Computed values

Calculations on Rh(NO2)3 in R-3, rhombohedral with r²SCANh yield a formation energy per atom of -0.34 eV per atom.
With r²SCANh, we obtain for BaIr2O5 in P-1, triclinic a formation energy per atom of -1.44 eV per atom.
Calculations on ScNi2Ge2 in I4/mmm, tetragonal with DFT (r2SCAN) yield a formation energy per atom of -0.60 eV per atom.
Calculations on PtIr2O6 in Pmn21, orthorhombic with DFT (r2SCAN) yield a formation energy per atom of -0.84 eV per atom.
With DFT (r2SCAN), we obtain for SrRh2Se4 in R-3m, rhombohedral a formation energy per atom of -0.84 eV per atom.
Calculations on Mn2WO5 in P-1, triclinic with r²SCAN+U yield a formation energy per atom of -2.17 eV per atom.
Calculations on Ni2Al6O11 in P-3, trigonal with r²SCAN+U yield a formation energy per atom of -2.90 eV per atom.
With r²SCAN+rVV10, we obtain for SiB2CS2 in R3m a formation energy per atom of -0.39 eV per atom.
With r²SCAN+rVV10, we obtain for Rb5S3F in P4/ncc a formation energy per atom of -1.54 eV per atom.
Calculations on HfCuAg2 in Fm-3m, cubic with DFT (r2SCAN) yield a formation energy per atom of 0.12 eV per atom.
With r²SCAN+rVV10, we obtain for Zn3NiTe5 in P3, trigonal (no spin) a formation energy per atom of -0.38 eV per atom.
Calculations on Nb3V2Ge in P21/m, monoclinic with DFT (r2SCAN) yield a formation energy per atom of -0.25 eV per atom.
With r²SCAN+rVV10, we obtain for NdAlBi2 in P21/c, monoclinic a formation energy per atom of -0.56 eV per atom.
With r²SCAN+rVV10, we obtain for copper(II) pyrophosphate in Cmcm, orthorhombic a formation energy per atom of -1.79 eV per atom.
With DFT (r2SCAN), we obtain for Zr3MoN6 in P21/m, monoclinic a formation energy per atom of -1.33 eV per atom.
With DFT (r2SCAN), we obtain for V2ZnSi3 in C2 a formation energy per atom of -0.36 eV per atom.
Calculations on Th2MnAl3 in P63/mmc with DFT (r2SCAN) yield a formation energy per atom of -0.39 eV per atom.
With DFT (r2SCAN), we obtain for SrRu2SiBi2 in P1, triclinic a formation energy per atom of -0.49 eV per atom.
With r²SCAN+rVV10, we obtain for YRuGaSb3 in P4/nmm, tetragonal a formation energy per atom of -0.48 eV per atom.
With r²SCAN+rVV10, we obtain for Ni4Bi2S in Cmcm a formation energy per atom of -0.07 eV per atom.
Calculations on Cu5Co13O24 in C2, monoclinic with r²SCAN+U yield a formation energy per atom of -1.13 eV per atom.
With r²SCAN+rVV10, we obtain for Zr2As2Te in P-3m1, trigonal a formation energy per atom of -1.13 eV per atom.
With HSEsol, we obtain for Fr2AgBiBr6 in Fm-3m a formation energy per atom of -1.22 eV per atom.
With r²SCAN+rVV10, we obtain for RhVS4 in P21/m a formation energy per atom of -0.72 eV per atom.
Calculations on SrCoO2F in P-1, triclinic (no spin) with r²SCAN+U yield a formation energy per atom of -2.49 eV per atom.
With DFT (r2SCAN), we obtain for Ba2RuNbO6 in I41/amd, tetragonal a formation energy per atom of -2.67 eV per atom.
Calculations on V3WTe7Se in R3m, rhombohedral with r²SCAN+rVV10 yield a formation energy per atom of -0.37 eV per atom.
With r²SCAN+rVV10, we obtain for InAlTe3 in Cc, monoclinic a formation energy per atom of -0.46 eV per atom.
Calculations on SrZnSb3 in Pbcm, orthorhombic with DFT (r2SCAN) yield a formation energy per atom of -0.40 eV per atom.
With r²SCAN+U, we obtain for MoO(PO4) in P4/n, tetragonal a formation energy per atom of -2.25 eV per atom.
Calculations on ordered SnTe0.25S0.75 in Pm-3m, cubic with r²SCAN+rVV10 yield a formation energy per atom of -0.31 eV per atom.
With DFT (r2SCAN), we obtain for Si2BP in I-42d, tetragonal a formation energy per atom of -0.20 eV per atom.